Computed values

formula, case, functional, remark, TS Ir···C distance (bond cleavage) [angstrom], TS imaginary mode frequency with a frozen slab (absolute value) [cm-1], "Q_ads^TS (Bader, net) [e]", ΔZPE‡ (forward) [eV]
reaction Ir(EtCp)(chd)* → Ir(chd)* + (EtCp)* on Ir(211) precovered with 1.6 (EtCp) per nm², "1.82 nm² cell, chd: 1,3-cyclohexadiene", rev-vdW-DF2, "the barrier may be far too high, as the path may not begin at the reactant's lowest pose", 2.58, 91, -0.36, 0.02